Simulation summary

| compound | symmetry | system | method | result | measured |
|---|---|---|---|---|---|
| BeHg4Se3S2 | Imm2 | at 2 GPa | HSE06 | theoretical direct band gap 0.402 eV | - |
| SrLuF5 | C2/c | - | HSE06 | theoretical direct band gap 9.283 eV | - |
| Cd₇S₂Se₂Te₃ | #160 | - | r2SCAN-L | theoretical direct band gap 0.330 eV | - |
| C₇H₇NO₂S₄ | #14 | - | DD-RSH-CAM | theoretical direct band gap 3.448 eV | - |
| 3R-WS₂ | #160 | [11̄00]–[112̄0] shear strain: +4.5% | rev-vdW-DF2 | theoretical direct band gap 1.854 eV | unstrained WS2 (3R, R3m): smallest direct gap = 2.06 eV (77 K, A exciton transition energy, exciton binding not added) |
| SbSeBr | P63mc | - | DD-r2SCANH | theoretical direct band gap 1.641 eV | - |
| Ge₂H₆O₂S | #63 | -2.25% uniaxial strain parallel to [010] | GW (G0W0@HSE06) | theoretical direct band gap 5.764 eV | - |
| C10H10I4N2Pt | C2/m | - | HSE06+D3(BJ) | theoretical direct band gap 1.446 eV | - |
| C₁₀H₁₀F₆IN₂P | #12 | ε_biax = -1.5% in the (100) plane | HSE06+D3(BJ) | theoretical direct band gap 4.694 eV | - |
| ordered Al₀.₅Ga₀.₅S | #8 | - | HSE06+D3 | theoretical direct band gap 2.915 eV; reciprocal of the direction-averaged inverse hole effective mass 0.651 mₑ | - |
| C₂H₆Br₅SeTa | #36 | ε_biax = +1.6% in the (100) plane | rVV10 | theoretical direct band gap 1.885 eV | - |
| C₂H₆Cd | #14 | - | r2SCAN+D3(BJ) | theoretical direct band gap 4.231 eV | - |
| Br | #14 | - | evGW0@r2SCAN | theoretical direct band gap 2.951 eV | - |
| ZnCu₂GeTe₄ | #40 | +0.75% uniaxial strain parallel to [010] | HSE06 | theoretical direct band gap 0.348 eV | - |
| chalcopyrite MgSiP₂ | #122 | - | PBEsol+D3(BJ) | theoretical direct band gap 1.026 eV | band gap = 2.03 eV (chalcopyrite) |
| C2H6Mg | P21/c | - | HSE06+D3 | theoretical direct band gap 4.882 eV; reciprocal of the direction-averaged inverse hole effective mass 1.905 mₑ | - |